Calculated properties

Formula & System & Method & Remark & out-of-plane IR intensity per cell [km/mol] \\
\hline
NH2/H-terminated Si(100)-(2×1) (one of each per dimer, all NH2 on the same side of the dimer row) & band of the wag of NH2 bonded to Si (4 modes per cell) at the reacting site before the step N-H* + HfCl4 → N-HfCl3* + HCl, in-plane cell area of 1.2 nm² & PBEsol & not checked against measurements & 190 \\